rhombohedral SSe4Zn5 (R3m) / G0W0 from r2SCAN (with r2SCAN's spin-orbit coupling added) / calculated direct QP gap (G₀W₀+SOC): 2.69 eV / calculated G0W0+SOC direct–fundamental gap difference: 0.00 eV